Within ωB97M-V/SMD//B3LYP-D4, hydrolysis of Si(OH)₃–OSi(OH)F₂ (a cluster mimicking SiO₂) at the Si–O bond promoted by H₃PO₄(aq) (associative pathway, 3 additional explicit waters, etchant concentration 1 mol/L) (remark: this method missed its lab check) is found to have a log10 of the Eyring rate per bond in s⁻¹ (25 °C, 1 mol/L of etchant) of -0.1 and a log10 of the second-order Eyring rate constant per bond in L mol⁻¹ s⁻¹ (25 °C, dilute limit) of 0.2.
Ga/Mo co-substituted rutile TiO₂ (2 Ga and 1 Mo per 16 f.u., each replacing one Ti) (lowest-energy configuration found, relaxed to zero stress, space group Cm, parent rutile axes with a ≤ b) was studied in PBEsol (remark: not checked against measurements; functionals disagree on whether it's polar; undoped rutile TiO2 comes out much too soft; includes local shifts around the defects), where its mean polar displacement of Ti along a equals 0.008 Å, its mean polar displacement of Ti along b equals 0.008 Å and its mean polar displacement of Ti along c equals 0.026 Å.
a RuO₂(110)/BaTiO₃(001)/RuO₂(110) capacitor (P4mm film, O-terminated electrodes) under short-circuit conditions (11 cation planes thick, ending in BaO, rutile RuO2 strained to fit the film, single domain, polarity named as it started, at the interface that the polarization points away from) was studied in r²SCAN+rVV10 (remark: not checked against measurements; the film didn't stay uniform, so its phase and any polarization are only the starting ones; an interface reacted), where its areal density of contacts from the film's Ba to the electrode's Ru equals 24.2 per nm², its shortest length of contacts from the film's Ba to the electrode's Ru equals 3.27 Å and its mean length of contacts from the film's Ba to the electrode's Ru equals 3.88 Å.
the reaction acac* → CH₃CCHC(CH₃)O* + O* on Al-terminated NiAl(100) (acac: acetylacetonate) was studied in rev-vdW-DF2, where its C-O distance in the transition state (breaking bond) equals 2.06 Å, its magnitude of the transition state's imaginary frequency (rigid slab) equals 180 cm-1, its net Bader charge on the adsorbate in the transition state equals -3.93 e and its zero-point correction to the forward barrier equals -0.03 eV.
regular Al–O bond, near-interface, Al₂SiO₅ on GaN(0001) (1.1 Å into the amorphous Al2SiO5 from interface 2, the N face, (000-1), of GaN against Al2SiO5, total charge 0, reaction: Al-O + H2 → Al-H + H-O) was studied in HISS (remark: one path at one site in one model; the bonds that change differ from those named; the products have a lower arrangement; not checked against measurements), where its energy of the final state relative to the neutral site alone and H2 in the gas equals 2.18 eV.
cleavage of SiCl₄* into SiCl₃* + Cl* on a CoSi₂(111) slab terminated by Si and pre-covered by 0.7 iPr-dad per nm² (1.49 nm² cell, iPr-dad: 1,4-diisopropyl-1,4-diazabutadiene) was studied in optB88-vdW//rev-vdW-DF2 (remark: the same calculation in rev-vdW-DF2 missed its lab check on clean surfaces' barriers), where its activation barrier from the adsorbed reactant equals 0.93 eV and its energy of the transition state relative to the gas-phase reactant equals 0.25 eV.
the surface reaction between Al(CH₃)₃F* and PtF₅* giving Al(CH₃)₂F* and Pt(CH₃)F₅* on platinum (111) was studied in RPBE//rev-vdW-DF2 (remark: this method puts whole depositions too far uphill; a bond is so stretched that an adsorbate may be little more than its pieces), where its reaction energy (each species adsorbed separately) equals -1.19 eV.
Within HSE06 on r²SCAN geometries, an In atom (bonded to 5 O; 3.03 Å from the defect) at interstitial H (charge +1; as a hydroxyl; nearest metals Zn at 2.5 Å, In at 2.8 Å, In at 2.9 Å, In at 2.9 Å and In at 3.0 Å) in amorphous mixed oxide of indium, gallium and zinc in the atomic proportions 10:1:1 (remark: such values missed their lab check, which had only other elements; a learned potential made the glass; the sign means little, as η is near 1) is found to have a quadrupole coupling C_Q of ¹¹⁵In of -202 MHz.
an antipolar Pbca Hf₀.₅Zr₀.₅O₂ (100) slab in vacuum (6 cation layers) (hkl in the 10.0 × 5.2 × 5.1 Å setting, alternating-plane Hf/Zr ordering, each face carrying 1 × (3 O → 2 N) in a 27 Å² surface cell) was studied in r²SCAN+rVV10 (remark: not checked against measurements), where its surface stress along the cell's 5.06 Å edge (positive if tensile) equals -3.81 N/m, its surface stress perpendicular to the cell's 5.06 Å edge (positive if tensile) equals -1.52 N/m and its magnitude of the shear surface stress along the cell's 5.06 Å edge equals 0.85 N/m.
Within r²SCAN with HSE06 band edges, Cd on Y's site in rhombohedral YOF (R-3m) (remark: the carriers may be the host's own; a charge may not be stable; a further charge may be stable; this method missed its lab check) is found to have a highest stable charge of 1 e.
Within HSE06, a pair made of a H interstitial defect and a substitutional N impurity at the O site in ferroelectric orthorhombic HfO₂ (charge -1, spin 1/2, on the O site with 3 Hf at a mean 2.10 Å, about C1 symmetry, nucleus: Hf with 7 O at 2.07 to 2.39 Å, 3.21 Å from the atom with the most spin) (remark: hardly checked against measurements for such a metal; this charge is never the stable one; the electron may be partly the host's own; the orbital term is left out, and may be large; the isotropic part lacks core polarization) is found to have an isotropic ¹⁷⁷Hf hyperfine coupling a of -8.98 MHz and an axial ¹⁷⁷Hf hyperfine coupling b (A∥ = a + 2b) of 5.59 MHz.
An O atom (bonded to H and C, and to Cu of the surface; donating an H bond to O) of intact adsorbed iPrOH on pristine Cu₂O(111) (surface coverage 0.81 nm⁻²) was studied in PBEsol ΔSCF on r²SCAN+rVV10 geometries (remark: its lab check passed, but had no case like this; another termination may be more stable; the surface is metastable, as it has a lower form; includes a rearrangement of the slab), where its core-level O 1s binding energy (from the vacuum level of the adsorbate-free surface, calibrated to one measured line) equals 538.61 eV and its core-level O 1s binding-energy shift (relative to the substrate's own line) equals 2.60 eV.
Gd on Zn's site in zinc-blende ZnS (F-43m) was studied in DD-RSH-CAM (remark: this method missed its lab check), where its highest stable charge equals 1 e.
Vacancy-mediated Ge diffusion in WSi₂ (I4/mmm) (replacing silicon, with a silicon-site vacancy as its partner) was studied in r²SCAN, where its Bader charge of Ge (in the lowest state) equals -0.25 e, its magnetic moment of Ge (in the lowest state) equals 0 μB, its relaxation volume (in the lowest state) equals 0.0 Å³, its shortest Ge-W distance (in the lowest state) equals 2.60 Å and its shortest Ge-Si distance (in the lowest state) equals 2.72 Å.
An O atom (neighbours In at 2.03 Å (which has 5 O), In at 2.06 Å (5 O), In at 2.12 Å (5 O)) in amorphous In-Zn oxide (In:Zn = 5:1) (defect-free, quenched sample 5, 1 eV broadening, energy scale calibrated to ZnO's measured peak) was studied in r²SCAN with half a core hole (remark: such values missed their lab check; a learned potential made the glass), where its onset of the O K-edge absorption (where the cross-section reaches 0.25 Mb) equals 531.40 eV, its centroid of the O K-edge absorption (over 528 to 548 eV) equals 538.64 eV, its peak energy of the O K-edge absorption (1st of 3 peaks) equals 533.6 eV, its peak energy of the O K-edge absorption (2nd of 3 peaks) equals 538.0 eV and its peak energy of the O K-edge absorption (3rd of 3 peaks) equals 543.4 eV.
Within DD-r²SCAN, Ni on Ga's site in CuAu-I ordered InGaAs2 (P-4m2) (an ordered alloy, in its lowest form at each charge) (remark: not checked against measurements) is found to have a relaxation volume (charge -1, Fermi level at the valence band top) of -5.8 Å³, a relaxation volume (charge -1, Fermi level at the conduction band bottom) of -21.7 Å³, a slope of the formation energy with tensile biaxial strain in the (001) plane (charge -1, Fermi level at the valence band top) of 29 meV/%, a slope of the formation energy with tensile strain under uniaxial stress along [100] of the tetragonal cell (charge -1, Fermi level at the valence band top, minimum over orientations) of -8 meV/% and a slope of the formation energy with tensile strain under uniaxial stress along [100] of the tetragonal cell (charge -1, Fermi level at the valence band top, maximum over orientations) of 37 meV/%.